First-principles data

(1̄11) surface of monoclinic HfO₂, hydroxylated with 2.3 terminal and 2.3 bridging OH groups per nm², after exchange of OH for Br at 3.1 per nm², recoil ejection of HfBr from the surface, kick along the outward normal to the group HfBr as a whole with ligands that it shared with its neighbours, which has 5 Hf-O, 1 Hf-Br and 1 Br-Hf bonds to the surface and whose Hf lies 2.05 Å below the highest atom, 1.31 nm² cell at 0 K
functional: r²SCAN
mean length of its Hf-O bonds to the surface before the kick: 2.11 Å
pre-kick Hf-Br surface-attachment bond length: 3.17 Å
pre-kick Br-Hf surface-attachment bond length: 2.82 Å
initial Hf-Br bond length within the group: 2.67 Å
net charge of the group from Bader analysis before the impulse: 1.95 e
Bader partial charge on the recoil hafnium atom before it is kicked: 2.58 e